Simulation summary

AM05 predicts that CrP8Ta [C2] has an average DOS within approximately ±0.2 eV of the Fermi level of 0.252 states/eV per atom.

SCAN gives NbVW2 [P2/m] (+1.2% uniaxial strain along [010]) an average DOS within approximately ±0.2 eV of the Fermi level of 0.785 states/eV per atom and a ⟨vF⟩ of 4.854 10⁵ m/s.

PBE+D3 predicts that In2BiF [P4/nmm] has an average DOS within approximately ±0.2 eV of the Fermi level of 0.254 states/eV per atom.

DFT-PBE predicts that Ag2CuSn [Pmn21] (-3.6% biaxial strain in the (001) plane) has an average DOS within approximately ±0.2 eV of the Fermi level of 0.265 states/eV per atom, a ΔE vs. the undeformed cell of 12.89 meV per atom and a mean in-plane stress (negative in compression) of -2.888 GPa.

DFT (r2SCAN) predicts that AgLiS6Ta2 [Cmmm] (at 4.5 GPa) has an average DOS within approximately ±0.2 eV of the Fermi level of 0.150 states/eV per atom.

AM05 gives 211 MAX phase AlCNb2 an average DOS within approximately ±0.2 eV of the Fermi level of 0.395 states/eV per atom.

r2SCAN+D3(BJ) predicts that a 2D slab of AgGaSSe has an average DOS within approximately ±0.2 eV of the Fermi level of 0.698 states/eV per atom.

r2SCAN+D3(BJ)-ATM+SOC gives InS [Fm-3m] an average DOS within approximately ±0.2 eV of the Fermi level of 0.463 states/eV per atom.

DFT (LDA) predicts that GePb7Sn2 [Imm2] has an average DOS within approximately ±0.2 eV of the Fermi level of 0.180 states/eV per atom.

DFT-PBE predicts that Ge2IrNi3Si2 [I4mm] (-3% uniaxial strain along [110], other dimensions held) has an average DOS within approximately ±0.2 eV of the Fermi level of 0.219 states/eV per atom, a ΔE vs. the undeformed cell of 6.972 meV per atom and a uniaxial tensile stress (negative in compression) of -5.941 GPa.

PW91 predicts that rocksalt LaTe has an average DOS within approximately ±0.2 eV of the Fermi level of 0.727 states/eV per atom and a ⟨vF⟩ of 6.157 10⁵ m/s.

LAK predicts that NNi3V [Pm-3m] has an average DOS within approximately ±0.2 eV of the Fermi level of 0.878 states/eV per atom, a spin polarization near EF of 20.96 % and a largest atomic spin magnetic moment of 2.222 μ_B.